We ran PBEsol on HSE06 geometries on antisite Si on the C sublattice (Si_C) in 4H-SiC [No. 186] (4H polytype, charge +1, spin 1/2, on the quasi-cubic site of C, about C1 symmetry, nucleus: Si with 4 Si at 2.16 to 2.22 Å, part of the defect and with the most spin) (remark: the isotropic part lacks core polarization) and found that its ²⁹Si isotropic hyperfine coupling constant is -15.0 MHz and its ²⁹Si anisotropic hyperfine parameter b (with A∥ = a + 2b) is -33.4 MHz.
When a substitutional Cd dopant (Cd_Si) in diamond cubic Si [No. 227] (charge -1, spin 1/2, about Cs symmetry, nucleus: Si with 4 Si at 2.35 to 2.36 Å, 3.72 Å from the atom with the most spin) is calculated with PBEsol on HSE06 geometries (remark: sensitive to the k-mesh; the isotropic part lacks core polarization), the ²⁹Si isotropic hyperfine coupling constant is -15.6 MHz and the ²⁹Si anisotropic hyperfine parameter b (with A∥ = a + 2b) is -3.81 MHz.